First-principles data

- SnAs$_{2}$S in P2$_{1}$/m: r²SCAN+rVV10 density-of-states mass of the electrons 0.51 mₑ, electron mass in the lightest direction 0.11 mₑ, electron mass in the heaviest direction 0.94 mₑ, electrons' distance to the next band at their edge 0.26 eV, density-of-states mass of the holes 0.92 mₑ, hole mass in the lightest direction 0.41 mₑ
- MoCu$_{2}$Se$_{4}$ in I-42m: r²SCAN+rVV10 density-of-states mass of the electrons 2.084 mₑ, electron mass in the lightest direction 1.253 mₑ, electron mass in the heaviest direction 4.416 mₑ, electrons' distance to the next band at their edge 0.04 eV, density-of-states mass of the holes 1.51 mₑ, hole mass in the lightest direction 0.849 mₑ
- Ca$_{3}$N$_{2}$H$_{4}$ in R-3m: r²SCAN+rVV10 density-of-states mass of the electrons 3.30 mₑ, electron mass in the lightest direction 0.73 mₑ, electron mass in the heaviest direction 1.31 mₑ, electrons' distance to the next band at their edge 2.50 eV, density-of-states mass of the holes 4.31 mₑ, hole mass in the lightest direction 1.00 mₑ
- CuCrO2 in I41/amd: r²SCAN+U density-of-states mass of the electrons 2.15 mₑ, electrons' least distance to the next band, among the states near their edge 0.16 eV, electron mass in the lightest direction 1.11 mₑ, electron mass in the heaviest direction 2.17 mₑ, electrons' distance to the next band at their edge 0.41 eV, density-of-states mass of the holes 10.67 mₑ
- CrLiS$_{2}$ in P-3m1: r²SCAN+rVV10 density-of-states mass of the electrons 3.20 mₑ, electron mass in the lightest direction 1.03 mₑ, electron mass in the heaviest direction 3.83 mₑ, electrons' distance to the next band at their edge 0.09 eV, density-of-states mass of the holes 3.88 mₑ, hole mass in the lightest direction 1.06 mₑ
- InSb$_{2}$S$_{4}$Cl in P2$_{1}$/m: r²SCAN+rVV10 density-of-states mass of the electrons 0.78 mₑ, electron mass in the lightest direction 0.25 mₑ, electron mass in the heaviest direction 10.07 mₑ, electrons' distance to the next band at their edge 0.72 eV, density-of-states mass of the holes 2.17 mₑ, hole mass in the lightest direction 1.15 mₑ
- rutile SnO2 in P42/mnm: r²SCAN+rVV10 density-of-states mass of the electrons 0.22 mₑ, electron mass in the lightest direction 0.20 mₑ, electron mass in the heaviest direction 0.24 mₑ, electrons' distance to the next band at their edge 5.00 eV, density-of-states mass of the holes 1.50 mₑ, hole mass in the lightest direction 1.44 mₑ [experiment: electron mass 0.3 m_e (density-of-states)]
- MnMgSeS in Pna2$_{1}$: DFT (r2SCAN) density-of-states mass of the electrons 2.95 mₑ, electron mass in the lightest direction 1.57 mₑ, electron mass in the heaviest direction 3.05 mₑ, electrons' distance to the next band at their edge 0.10 eV, density-of-states mass of the holes 1.72 mₑ, hole mass in the lightest direction 0.86 mₑ
- Cd$_{3}$Se$_{2}$Br$_{2}$ in P-4m2: r²SCAN+rVV10 density-of-states mass of the electrons 0.19 mₑ, electron mass in the lightest direction 0.18 mₑ, electron mass in the heaviest direction 0.23 mₑ, electrons' distance to the next band at their edge 2.01 eV, density-of-states mass of the holes 2.30 mₑ, hole mass in the lightest direction 0.77 mₑ
- zinc gallate in Pbam: DFT (r2SCAN) density-of-states mass of the electrons 0.249 mₑ, electron mass in the lightest direction 0.238 mₑ, electron mass in the heaviest direction 0.266 mₑ, electrons' distance to the next band at their edge 2.53 eV, density-of-states mass of the holes 1.467 mₑ, hole mass in the lightest direction 0.997 mₑ
- Mn$_{2}$KAsS in I4mm: DFT (r2SCAN) density-of-states mass of the electrons 2.19 mₑ, electron mass in the lightest direction 1.28 mₑ, electron mass in the heaviest direction 1.61 mₑ, electrons' distance to the next band at their edge 0.23 eV, density-of-states mass of the holes 1.66 mₑ, hole mass in the lightest direction 0.32 mₑ
- Mn3As2 in Pn-3m: DFT (r2SCAN) density-of-states mass of the electrons 2.29 mₑ, electron mass in the lightest direction 1.04 mₑ, electron mass in the heaviest direction 1.04 mₑ, electrons' distance to the next band at their edge 0.55 eV, density-of-states mass of the holes 7.05 mₑ, hole mass in the lightest direction 1.34 mₑ
- Hg$_{2}$AsCl in Pmma: r²SCAN+D4 density-of-states mass of the electrons 0.15 mₑ, electrons' least distance to the next band, among the states near their edge 1.06 eV, electron mass in the lightest direction 0.05 mₑ, electron mass in the heaviest direction 0.30 mₑ, electrons' distance to the next band at their edge 1.16 eV, density-of-states mass of the holes 0.67 mₑ
- YAuO2 in R-3m: DFT (r2SCAN) density-of-states mass of the electrons 1.13 mₑ, electron mass in the lightest direction 0.35 mₑ, electron mass in the heaviest direction 0.88 mₑ, electrons' distance to the next band at their edge 1.87 eV, density-of-states mass of the holes 5.66 mₑ, hole mass in the lightest direction 0.74 mₑ
- Zn$_{4}$KP$_{3}$ in R-3m: DFT (r2SCAN) density-of-states mass of the electrons 2.39 mₑ, electron mass in the lightest direction 0.25 mₑ, electron mass in the heaviest direction 2.39 mₑ, electrons' distance to the next band at their edge 0.85 eV, density-of-states mass of the holes 1.11 mₑ, hole mass in the lightest direction 0.36 mₑ
- GaGeSe in R-3m: r²SCAN+rVV10 density-of-states mass of the electrons 0.10 mₑ, electron mass in the lightest direction 0.09 mₑ, electron mass in the heaviest direction 0.13 mₑ, electrons' distance to the next band at their edge 1.12 eV, density-of-states mass of the holes 0.53 mₑ, hole mass in the lightest direction 0.10 mₑ
- Cd2ZnSi2O7 in P-421m: DFT (r2SCAN) density-of-states mass of the electrons 0.35 mₑ, electron mass in the lightest direction 0.35 mₑ, electron mass in the heaviest direction 0.37 mₑ, electrons' distance to the next band at their edge 3.08 eV, density-of-states mass of the holes 14.05 mₑ, hole mass in the lightest direction 3.90 mₑ
- TiTl$_{2}$O$_{3}$ in Cmcm: DFT (r2SCAN) density-of-states mass of the electrons 1.46 mₑ, electron mass in the lightest direction 0.43 mₑ, electron mass in the heaviest direction 0.75 mₑ, electrons' distance to the next band at their edge 0.52 eV, density-of-states mass of the holes 1.40 mₑ, hole mass in the lightest direction 0.88 mₑ
- Bi$_{2}$IrRhZr$_{2}$ in P-4m2: r²SCAN+D4 density-of-states mass of the electrons 0.30 mₑ, electrons' least distance to the next band, among the states near their edge 0.25 eV, electron mass in the lightest direction 0.32 mₑ, electron mass in the heaviest direction 0.37 mₑ, electrons' distance to the next band at their edge 0.34 eV, density-of-states mass of the holes 1.67 mₑ
- CuPt-ordered In$_{0.5}$Ga$_{0.5}$As: r²SCAN+rVV10 density-of-states mass of the electrons 0.03 mₑ, electron mass in the lightest direction 0.03 mₑ, electron mass in the heaviest direction 0.05 mₑ, electrons' distance to the next band at their edge 1.27 eV, density-of-states mass of the holes 0.88 mₑ, hole mass in the lightest direction 0.25 mₑ
- Ag2MnCl4 in Cmmm: r²SCAN+U+rVV10 density-of-states mass of the electrons 0.33 mₑ, electrons' least distance to the next band, among the states near their edge 1.14 eV, electron mass in the lightest direction 0.33 mₑ, electron mass in the heaviest direction 0.34 mₑ, electrons' distance to the next band at their edge 1.24 eV, density-of-states mass of the holes 2.74 mₑ
- cubic AgRb$_{2}$SbCl$_{6}$: DFT (r2SCAN) density-of-states mass of the electrons 0.912 mₑ, electron mass in the lightest direction 0.367 mₑ, electron mass in the heaviest direction 0.367 mₑ, electrons' distance to the next band at their edge 2.11 eV, density-of-states mass of the holes 1.234 mₑ, hole mass in the lightest direction 0.454 mₑ
- Cd2SeCl2 in P-3m1: r²SCAN+D4 density-of-states mass of the electrons 0.88 mₑ, electrons' least distance to the next band, among the states near their edge 2.91 eV, electron mass in the lightest direction 0.27 mₑ, electron mass in the heaviest direction 1.03 mₑ, electrons' distance to the next band at their edge 3.19 eV, density-of-states mass of the holes 4.05 mₑ
- Cu$_{4}$YLiTe$_{4}$ in P2/m: r²SCAN+rVV10 density-of-states mass of the electrons 0.60 mₑ, electron mass in the lightest direction 0.27 mₑ, electron mass in the heaviest direction 2.84 mₑ, electrons' distance to the next band at their edge 1.15 eV, density-of-states mass of the holes 0.60 mₑ, hole mass in the lightest direction 0.17 mₑ